Simulation summary

1. gaseous W(NMe2), name: (dimethylamido)tungsten: binary-encounter-Bethe (BEB) theory on Hartree-Fock orbitals with an ωB97M-V threshold (remark: not checked against measurements; Hartree-Fock's electronic state may differ from DFT's) total cross section for ionization by electron impact at 8 eV 0.505 Å², total cross section for ionization by electron impact at 10 eV 1.37 Å², total cross section for ionization by electron impact at 12 eV 2.59 Å², total cross section for ionization by electron impact at 15 eV 4.23 Å², total cross section for ionization by electron impact at 20 eV 6.96 Å², total cross section for ionization by electron impact at 30 eV 10.6 Å²
2. gaseous CoH, name: cobalt monohydride: PBE0-D3(BJ)//ωB97X-D3(BJ) (remark: not checked against measurements; a ground state's spin is unsure) adiabatic electron affinity 0.64 eV, first VDE of the corresponding monoanion 0.71 eV
3. LuPtSi (No. 62), r2SCAN structure, axes b < a < c: HSE resistivity–mean free path product for transport along a, constant-λ approximation 23.2 ×10⁻¹⁶ Ω m², b-axis ρ₀λ figure of merit in the constant-mean-free-path approximation 10.6 ×10⁻¹⁶ Ω m², resistivity–mean free path product for transport along c, constant-λ approximation 27.5 ×10⁻¹⁶ Ω m², resistivity × mean free path (constant MFP, based on direction-averaged conductivity) 17.3 ×10⁻¹⁶ Ω m²
4. SiO2/Si0.75Ge0.25(001) system with the in-plane lattice parameter fixed to that of Si, mean line of the regular Si atoms inside the amorphous SiO2 in a stack: HSE06 ΔSCF (remark: one small model of the interface; the alloy is an ordered stand-in; includes this model's interface dipole) Si 2p core-level binding energy with respect to the valence band maximum of Si0.75Ge0.25, calibrated against one experimental line 103.60 eV